Computed values

We ran r²SCAN on VMnFe4Si2 (R-3m) and found that its energy of formation is -0.28 eV/atom.

When CdInSbTe (Pmn2_1) is calculated with HSE06, the calculated least direct gap is 0.86 eV and the calculated band gap with spin-orbit coupling is 0.64 eV.

When GeI2Br2 (C2/c) is calculated with HSE06, the calculated band gap is 3.12 eV.

We ran r²SCAN on the (0001) face of VGe2 (P6_222) and found that its surface energy is 1.42 J/m2.

We ran HSE06 on CePa2O7 (Immm) and found that its net moment is 0.00 μB/atom.

When the (0001) surface of Mg3Al2Se6 (R-3m) is calculated with r²SCAN, the surface energy is 0.03 J/m2.

We ran r²SCANh on RbCu2S3 (Cmcm) and found that its net moment is 0.00 μB/atom.

We ran r²SCAN on MgSiAsP (I2_12_12_1) and found that its volume is 22.0 Å³/atom.

When CsSe4 (P21/c) is calculated with diffusion Monte Carlo on cohesion (with LDA's fixed nodes), the cohesive energy by diffusion Monte Carlo is 2.617 eV per atom.

We ran r²SCAN on Sc3TaN4 (P63/mmc) and found that its net moment is 0.00 μB/atom.

We ran r²SCAN on NaFe4B4 (P4_2/n) and found that its net moment is 0.00 μB/atom.

We ran r²SCAN on the (101) surface of HfMn2Ga5 (I4/mmm) and found that its surface energy is 1.30 J/m2.

We ran r²SCAN on Zr3Ti2Ga3 (P63/mcm) and found that its density is 6.43 g/cm³, its energy above competing phases is -8 meV/atom, its cohesive energy is 4.96 eV/atom and its states at Fermi level is 0.62 per eV per atom.

We ran AFQMC on cohesion (with the RPA's size correction) on beta-SnSe (Cmcm) and found that its cohesive energy by AFQMC is 3.492 eV per atom and its share of the cohesive energy that comes from correlation is 59 %. As measured, SnSe (Pnma) has a cohesive energy of 3.21 eV per atom (heats of formation).

We ran r²SCAN+rVV10 on the (116) surface of chalcopyrite ZnSnAs2 (I-42d) and found that its surface energy is 0.87 J/m2.

When Hf2ZrGeO8 (I-42m) is calculated with r²SCAN+rVV10, the density is 8.32 g/cm³, the energy above competing phases is 9 meV/atom and the cohesive energy is 7.21 eV/atom.

When CaNiGe (P4/nmm) is calculated with r²SCAN, the density is 4.98 g/cm³, the energy above competing phases is 21 meV/atom, the cohesive energy is 4.10 eV/atom and the states at Fermi level is 0.70 per eV per atom.

When the (001) face of Mn6FeZnN2 (P4/mmm) is calculated with r²SCAN, the surface energy is 1.30 J/m2.

When TiAs12O20 (I23) is calculated with r²SCAN, the volume is 12.7 Å³/atom.

When Sc6Ni2Si (P-62m) is calculated with r²SCAN (remark: the crystal is unstable), the energy given off on taking up H2 is 5.13 eV per molecule.

We ran r²SCAN+U on NiGaO3 (P-1) and found that its density is 6.21 g/cm³ and its energy above competing phases is 113 meV/atom.

We ran the RPA on formation and cohesion (on r²SCAN's orbitals) on ZrCd7 (Fm-3m) (remark: from hcp Zr) and found that its formation energy by the RPA is -0.027 eV per atom.

We ran r²SCAN on the (101) surface of FeAl6 (Cmcm) (no spin) and found that its surface energy is 1.28 J/m2.

We ran r²SCAN on Li2MgGeO4 (Pc) and found that its energy of formation is -2.36 eV/atom.